Simulation summary

| crystal | system | functional | remark | initial-state In 1s core-level binding energy shift relative to the In average in the defect-free film [eV] | initial-state In 1s core-level binding energy shift relative to the same atom in the defect-free structure [eV] |
|---|---|---|---|---|---|
| a-InGaZnO$_4$ at a low density of 5.24 g/cm³ | In atom (with a share of the trapped electrons; neighbours O at 2.13, 2.14 and 2.29 Å; nearest metal In at 2.92 Å; 2.65 Å from the defect) at interstitial H (charge -1; as a hydroxyl; nearest metals Zn at 2.4 Å, Ga at 2.6 Å, In at 2.6 Å, In at 2.7 Å and Ga at 2.9 Å) | r2SCAN | not checked against measurements; a learned potential made the glass; metals trap two of the electrons, and in HSE06 such forms are almost never as stable as charge +1; without the cell's charged background, about 0.2 eV higher per unit of positive charge; with the core hole its sign may differ | 0.32 | 0.71 |